the Ta3Mo2Fe (110) surface (#123) (slab thickness = 4.5 Å) was studied in GGA-PBEsol, where its electronic density of states near the Fermi level (within about 0.2 eV) equals 1.329 states/eV per atom and its highest spin magnetic moment among all atomic sites equals 0.000 μ_B.
the Nb3W (0001) surface (#166) (slab thickness = 4.6 Å) was studied in HISS, where its electronic density of states near the Fermi level (within about 0.2 eV) equals 0.903 states/eV per atom.
Within optB86b-vdW, the (10-10) surface of Y3NiAl3Ge2 (P-62m) (17.9 Å film) is found to have an electronic density of states near the Fermi level (within about 0.2 eV) of 0.461 states/eV per atom.
the MgLaIrSi2 (100) surface (#119) (slab thickness = 6.2 Å) was studied in HSE03, where its electronic density of states near the Fermi level (within about 0.2 eV) equals 0.445 states/eV per atom.
the Zr4Al (110) surface (#87) (slab thickness = 9.9 Å) was studied in HSE, where its electronic density of states near the Fermi level (within about 0.2 eV) equals 1.015 states/eV per atom.
Within r²SCAN, the YMn2PN (100) surface (#63) (slab thickness = 3.6 Å) (remark: doubtful) is found to have an electronic density of states near the Fermi level (within about 0.2 eV) of 0.342 states/eV per atom.
PtAu3 (#123) was studied in WC, where its electronic density of states near the Fermi level (within about 0.2 eV) equals 0.415 states/eV per atom and its average v_F equals 7.955 10⁵ m/s.
Within r2SCAN+rVV10, the (110) surface of MgNi2H3 (Cmce) (4.0 Å film) is found to have an electronic density of states near the Fermi level (within about 0.2 eV) of 0.303 states/eV per atom.
Within r2SCAN+D3(BJ), a two-dimensional (2D) nanosheet of Ti2Mo3S10 (#8) (2 ML) is found to have an electronic density of states near the Fermi level (within about 0.2 eV) of 0.316 states/eV per atom.
Within r2SCAN+SOC, the Ti3Ir2Zn3 (10-10) surface (#189) (slab thickness = 12.0 Å) is found to have an electronic density of states near the Fermi level (within about 0.2 eV) of 0.722 states/eV per atom.
Within r²SCAN, the (11-20) surface of Ni2CuAl4 (R3m) (6.9 Å film) is found to have an electronic density of states near the Fermi level (within about 0.2 eV) of 0.530 states/eV per atom.
Ca3Sn (#194) was studied in HSE, where its electronic density of states near the Fermi level (within about 0.2 eV) equals 0.251 states/eV per atom.